DFT results

We ran PBE0-D3(BJ)/SMD//B3LYP-D4 on the aqueous cleavage of the Ti-N bond of Ti(OOH)(OH)2-NHTi(OH)3 (a cluster model of titanium nitride in peroxide) by HO2⁻ (keeping its O-O bond) (pathway with the entering group first bound to the metal, at 1 M etchant with 3 more explicit waters) (remark: this method missed its lab check; includes the metal's uptake of water; the metal may hold too few waters; forms with a further bridge, which can be much lower, were left out) and found that its free energy of intermediate INT4 relative to the separated reactants, unbroken bond and a new non-water ligand bound to the metal, 25 °C is -104.4 kJ/mol, its Gibbs free energy of the fourth transition state (Ti-N bond cleavage) relative to the separated reactants at 25 °C is -59.4 kJ/mol and its free energy of the product complex with respect to the isolated reactants at 25 °C is -141.5 kJ/mol.
When the reaction of H3PO4 with SiF3–OSiH3 (model compound for SiO2) that cleaves the Si–O linkage in aqueous solution (1 additional explicit water molecule(s), etchant 1 mol/L, associative pathway) is calculated with ωB97M-V/C-PCM//B3LYP-D4 (remark: this method missed its lab check), the ΔG_IM4 relative to the sum of the isolated reactants (adduct, T = 25 °C) is 42.2 kJ/mol, the Gibbs free energy of the fifth transition state (Si–O bond cleavage) relative to the separated reactants at 25 °C is 54.9 kJ/mol and the free energy of the product complex with respect to the isolated reactants at 25 °C is 44.9 kJ/mol.
When the aqueous oxidation of the Si-Si bond of SiF3-SiF3 (a cluster model of silicon) by peracetic acid (explicit solvation by 3 extra waters, 1 molar etchant, oxidation in more than one elementary step) is calculated with r²SCAN-D4/SMD//B3LYP-D4 (remark: this method missed its lab check), the Gibbs energy of the fourth intermediate relative to the separated reactants (with the bond whole, 25 °C) is -26.9 kJ/mol, the Gibbs energy of the fifth transition state relative to the separated reactants (2 Si-O bonds form, Si-Si breaks and O-O breaks, 25 °C) is -42.8 kJ/mol and the free energy of the product complex with respect to the isolated reactants at 25 °C is -587.7 kJ/mol.